First-principles data

Formula  Space group  Theory  Result  lab value
Nb2PtAu2  Immm  DFT-r2SCAN  C<sub>abs</sub>/V of a small sphere in water (400–700 nm) 12 μm²/μm³; C<sub>abs</sub>/V of a small sphere in water (700–1350 nm) 4.2 μm²/μm³  -
monoclinic CaV<sub>2</sub>O<sub>6</sub>  C2/m  GW (G0W0@r2SCAN)  theoretical minimum direct band gap 5.20 eV; Z(VBM) 0.73; QP weight at the CBM 0.73  -
tetragonal Ba<sub>2</sub>Ag<sub>4</sub>Zn<sub>3</sub>Al  P-4m2  DFT-r2SCAN  wavelength of the dip in reflectivity 650 nm; reflectance R(λ<sub>dip</sub>) 69 %  -
InMoO4  P21/c  r2SCAN+U shifted to the HSE06 gap  theoretical absorption threshold measured from the band-gap energy 0.15 eV; threshold energy for direct absorption of 10 per micrometer 2.38 eV; direct optical absorption coefficient α at λ = 589 nm 6.2 per μm; η<sub>max</sub> of an ideal 0.5 μm thick solar cell (direct transitions only) 24.4 %  -
C16H22N8O  C2  r2SCAN+rVV10  average Bader charge of C 0.38 e; average Bader charge of H 0.18 e; average Bader charge of O -1.31 e; average Bader charge of N -1.10 e  -
rock-salt EuSe  Fm-3m  r2SCAN+rVV10  C<sub>11</sub> 132 GPa; C<sub>12</sub> 8.3 GPa; C<sub>44</sub> 24.3 GPa  C11 116 GPa (cubic, 77 K), C12 12 GPa (cubic, 77 K), C44 22.8 GPa (cubic, 77 K)
tetragonal ordered Hf<sub>0.5</sub>Ti<sub>0.5</sub>CoCuAl  P-4m2  DFT-r2SCAN  C<sub>11</sub> 277 GPa; C<sub>12</sub> 58.3 GPa; C<sub>13</sub> 116 GPa; C<sub>33</sub> 227 GPa; C<sub>44</sub> 109 GPa; C<sub>66</sub> 57.6 GPa  -
orthorhombic YAuSnTe<sub>3</sub>  Pnma  r2SCAN+rVV10  effective mass of electrons 0.69 m₀  -